Simulation summary

According to HISS, near-interface oxygen vacancy in a-Al2O3/a-InGa3Zn2O8 (distance to interface 1 = 5.2 Å, in a-Al2O3, Al coordination number 4) (remark: one site in one model; one charge is only metastable; a lower structure may be missing; the same calculation in HSE06 missed its lab check) has a transition level above valence band of amorphous InGa3Zn2O8 (+2/+1) of 4.31 eV and a transition level above valence band of amorphous InGa3Zn2O8 (+2/0) of 4.32 eV.
According to HSE06, an O vacancy with added N near the interface of amorphous HfO2 on amorphous InGa3Zn2O8 (2.5 Å into the amorphous InGa3Zn2O8 from interface 1) (remark: one site in one model; the glass itself may hold the carrier; includes a wider rearrangement of the stack; this method missed its lab check) has a transition level above valence band of amorphous InGa3Zn2O8 (+1/0) of 2.31 eV and a transition level above valence band of amorphous InGa3Zn2O8 (0/-1) of 2.52 eV.